[r2SCAN] gallium arsenide, complex of As-site N and As-site Te (N_As–Te_As), defect charge +1, Cs point symmetry: mean distance from N to 4 Ga neighbours (for the defect's N, 64-site cell, one k-point) = 2.075 Å, net spin moment = 0 μB